Calculated properties

## tetragonal CaMg₄Si₃(100) surface (P4/mmm), outermost layer Mg₂Si₂, subsurface CaMg₂Si
r2SCAN meta-GGA results
WF: 3.9 eV